r²SCAN shifted to the HSE06 gap run on ordered VIrGe0.5Si0.5 (Pm, No. 6) finished: calculated onset above band gap = 0.80 eV, onset of direct absorption at 10 per μm = 2.07 eV, direct absorption at 589 nm = 24 per μm, efficiency of an ideal solar cell 0.5 μm thick by direct absorption = 13.5 %
r²SCAN shifted to the HSE06 gap run on Bi2ClGdO4 (P4/mmm, No. 123) finished: calculated onset above band gap = 0.83 eV, onset of direct absorption at 10 per μm = 4.77 eV, direct absorption at 589 nm = 0.00 per μm, efficiency of an ideal solar cell 0.5 μm thick by direct absorption = 2.2 %
r²SCAN+U shifted to the HSE06 gap run on Mn5CrO8 (C2/m) finished: calculated onset above band gap = 0.21 eV, onset of direct absorption at 10 per μm = 3.36 eV, direct absorption at 589 nm = 0.00 per μm, efficiency of an ideal solar cell 0.5 μm thick by direct absorption = 8.5 %
r²SCAN shifted to the HSE06 gap run on strontium zinc ruthenium oxide Sr6ZnRu2O12 (C2/m, No. 12) finished: calculated onset above band gap = 0.09 eV, onset of direct absorption at 10 per μm = 2.71 eV, direct absorption at 589 nm = 0.00 per μm, efficiency of an ideal solar cell 0.5 μm thick by direct absorption = 10.4 %
r²SCAN+rVV10 shifted to the HSE06 gap run on bismuth scandium sulfide Bi3ScS6 (P21/m, No. 11) finished: calculated onset above band gap = 0.42 eV, onset of direct absorption at 10 per μm = 2.50 eV, direct absorption at 589 nm = 3.2 per μm, efficiency of an ideal solar cell 0.5 μm thick by direct absorption = 18.7 %
r²SCAN+rVV10 shifted to the HSE06 gap run on Ge2Te6Tl3U (C2/m, No. 12) finished: calculated onset above band gap = 0.34 eV, onset of direct absorption at 10 per μm = 1.01 eV, direct absorption at 589 nm = 26 per μm, efficiency of an ideal solar cell 0.5 μm thick by direct absorption = 13.2 %
r²SCAN+rVV10 shifted to the HSE06 gap run on MnAl2Po4 (I-42m) finished: calculated onset above band gap = 0.09 eV, onset of direct absorption at 10 per μm = 2.26 eV, direct absorption at 589 nm = 7.8 per μm, efficiency of an ideal solar cell 0.5 μm thick by direct absorption = 29.7 %
r²SCAN+rVV10 shifted to the HSE06 gap run on Ag2BaSe3SiTe (P1, No. 1) finished: calculated onset above band gap = 1.14 eV, onset of direct absorption at 10 per μm = 2.93 eV, direct absorption at 589 nm = 0.59 per μm, efficiency of an ideal solar cell 0.5 μm thick by direct absorption = 11.6 %
r²SCAN shifted to the HSE06 gap run on ClLa3O3 (R-3, No. 148) finished: calculated onset above band gap = 0.21 eV, onset of direct absorption at 10 per μm = 1.33 eV, direct absorption at 589 nm = 25 per μm, efficiency of an ideal solar cell 0.5 μm thick by direct absorption = 25.4 %
r²SCAN+rVV10 shifted to the HSE06 gap run on bismuth chloride BiCl (C2/m, No. 12) finished: calculated onset above band gap = 0.10 eV, onset of direct absorption at 10 per μm = 2.04 eV, efficiency of an ideal solar cell 0.5 μm thick by direct absorption = 28.3 %
r²SCAN+U shifted to the HSE06 gap run on lithium manganese ruthenium oxide Li2MnRuO6 (C2, No. 5) finished: calculated onset above band gap = 0.00 eV, onset of direct absorption at 10 per μm = 1.61 eV, direct absorption at 589 nm = 17 per μm, efficiency of an ideal solar cell 0.5 μm thick by direct absorption = 30.4 %
r²SCAN+rVV10 shifted to the HSE06 gap run on CeCuSSe2Sr (Cmcm, No. 63) finished: calculated onset above band gap = 0.90 eV, onset of direct absorption at 10 per μm = 4.24 eV, direct absorption at 589 nm = 0.00 per μm, efficiency of an ideal solar cell 0.5 μm thick by direct absorption = 5.6 %
r²SCAN+rVV10 shifted to the HSE06 gap run on Ba2InSbTe5 (Pnma) finished: calculated onset above band gap = 0.34 eV, onset of direct absorption at 10 per μm = 1.97 eV, direct absorption at 589 nm = 16 per μm, efficiency of an ideal solar cell 0.5 μm thick by direct absorption = 24.4 %
r²SCAN+U+rVV10 shifted to the HSE06 gap run on MnF5 (Pnma) finished: calculated onset above band gap = 0.01 eV, onset of direct absorption at 10 per μm = 2.24 eV, direct absorption at 589 nm = 0.00 per μm, efficiency of an ideal solar cell 0.5 μm thick by direct absorption = 19.0 %
r²SCAN shifted to the HSE06 gap run on samarium iron aluminum sulfide Sm3FeAlS7 (P63, No. 173) (remark: 4f levels left out) finished: calculated onset above band gap = 0.39 eV, onset of direct absorption at 10 per μm = 3.61 eV, direct absorption at 589 nm = 0.00 per μm, efficiency of an ideal solar cell 0.5 μm thick by direct absorption = 3.2 %
r²SCAN+rVV10 shifted to the HSE06 gap run on rubidium barium protactinium sulfide RbBa2PaS5 (Immm, No. 71) finished: calculated onset above band gap = 0.22 eV, onset of direct absorption at 10 per μm = 3.13 eV, direct absorption at 589 nm = 0.00 per μm, efficiency of an ideal solar cell 0.5 μm thick by direct absorption = 7.4 %
r²SCAN+rVV10 shifted to the HSE06 gap run on ISSb (Pnma, No. 62) finished: calculated onset above band gap = 0.22 eV, onset of direct absorption at 10 per μm = 2.54 eV, direct absorption at 589 nm = 0.00 per μm, efficiency of an ideal solar cell 0.5 μm thick by direct absorption = 14.4 %
r²SCAN+rVV10 shifted to the HSE06 gap run on PSi (R-3m, No. 166) finished: calculated onset above band gap = 1.62 eV, onset of direct absorption at 10 per μm = 2.91 eV, direct absorption at 589 nm = 0.00 per μm, efficiency of an ideal solar cell 0.5 μm thick by direct absorption = 2.6 %
r²SCAN+rVV10 shifted to the HSE06 gap run on RbK3Na2As2 (P3m1) finished: calculated onset above band gap = 0.22 eV, onset of direct absorption at 10 per μm = 2.06 eV, direct absorption at 589 nm = 11 per μm, efficiency of an ideal solar cell 0.5 μm thick by direct absorption = 21.4 %
r²SCAN+rVV10 shifted to the HSE06 gap run on BrSeTl3 (C2/m, No. 12) finished: calculated onset above band gap = 0.59 eV, onset of direct absorption at 10 per μm = 1.89 eV, direct absorption at 589 nm = 13 per μm, efficiency of an ideal solar cell 0.5 μm thick by direct absorption = 14.8 %
r²SCAN shifted to the HSE06 gap run on Ag3F6I2Ru (C2/m, No. 12) finished: calculated onset above band gap = 0.06 eV, onset of direct absorption at 10 per μm = 1.26 eV, direct absorption at 589 nm = 5.3 per μm, efficiency of an ideal solar cell 0.5 μm thick by direct absorption = 27.1 %
r²SCAN+rVV10 shifted to the HSE06 gap run on DyH2I (R-3m, No. 166) (remark: 4f levels left out) finished: calculated onset above band gap = 0.41 eV, onset of direct absorption at 10 per μm = 2.68 eV, direct absorption at 589 nm = 0.00 per μm, efficiency of an ideal solar cell 0.5 μm thick by direct absorption = 7.5 %
r²SCAN+U shifted to the HSE06 gap run on Ba3Cr2SbO9 (Ama2) finished: calculated onset above band gap = 0.05 eV, onset of direct absorption at 10 per μm = 1.17 eV, direct absorption at 589 nm = 1.9 per μm, efficiency of an ideal solar cell 0.5 μm thick by direct absorption = 28.8 %
r²SCAN shifted to the HSE06 gap run on rubidium potassium mercury fluoride RbK2HgF6 (P21/c, No. 14) finished: calculated onset above band gap = 0.01 eV, onset of direct absorption at 10 per μm = 3.87 eV, direct absorption at 589 nm = 0.00 per μm, efficiency of an ideal solar cell 0.5 μm thick by direct absorption = 12.6 %